- ordered Ta<sub>0.5</sub>Nb<sub>0.5</sub>S<sub>2</sub> [Pm, no. 6], compare: mixture: BEEF-vdW formation energy in BEEF-vdW -1.041 eV per atom, spread of the formation energy over BEEF-vdW's ensemble 0.106 eV per atom, spread of the energy above the mixture of its competing phases 6 meV per atom, share of the ensemble in which it lies below the mixture of its competing phases 71 %
- Al<sub>5</sub>Ni<sub>2</sub>Ta [I4/mmm, no. 139], compare: mixture: BEEF-vdW formation energy in BEEF-vdW -0.464 eV per atom, spread of the formation energy over BEEF-vdW's ensemble 0.044 eV per atom, spread of the energy above the mixture of its competing phases 40 meV per atom, share of the ensemble in which it lies below the mixture of its competing phases 19 %
- CaPd5 [P6/mmm], compare: mixture: BEEF-vdW formation energy in BEEF-vdW -0.368 eV per atom, spread of the formation energy over BEEF-vdW's ensemble 0.089 eV per atom, spread of the energy above the mixture of its competing phases 16 meV per atom, share of the ensemble in which it lies below the mixture of its competing phases 34 %
- LiBi [P4/mmm], compare: mixture: BEEF-vdW formation energy in BEEF-vdW -0.335 eV per atom, spread of the formation energy over BEEF-vdW's ensemble 0.096 eV per atom, spread of the energy above the mixture of its competing phases 39 meV per atom, share of the ensemble in which it lies below the mixture of its competing phases 43 %
- PrNiSb2 [P4/nmm], compare: mixture: BEEF-vdW formation energy in BEEF-vdW -0.700 eV per atom, spread of the formation energy over BEEF-vdW's ensemble 0.132 eV per atom, spread of the energy above the mixture of its competing phases 46 meV per atom, share of the ensemble in which it lies below the mixture of its competing phases 58 %
- Al<sub>3</sub>Ge<sub>2</sub>Mg<sub>3</sub>Pt [P-62m, no. 189], compare: mixture: BEEF-vdW formation energy in BEEF-vdW -0.407 eV per atom, spread of the formation energy over BEEF-vdW's ensemble 0.135 eV per atom, spread of the energy above the mixture of its competing phases 59 meV per atom, share of the ensemble in which it lies below the mixture of its competing phases 62 %
- N<sub>3</sub>TaZr [Ibca, no. 73], compare: mixture: BEEF-vdW formation energy in BEEF-vdW -1.239 eV per atom, spread of the formation energy over BEEF-vdW's ensemble 0.237 eV per atom, spread of the energy above the mixture of its competing phases 12 meV per atom, share of the ensemble in which it lies below the mixture of its competing phases 90 %
- RhTa<sub>5</sub> [Cmmm, no. 65], compare: structure: BEEF-vdW formation energy in BEEF-vdW -0.199 eV per atom, spread of the formation energy over BEEF-vdW's ensemble 0.033 eV per atom, spread of the energy above the lower structure in its try's report 25 meV per atom, share of the ensemble in which it lies below the lower structure in its try's report 14 %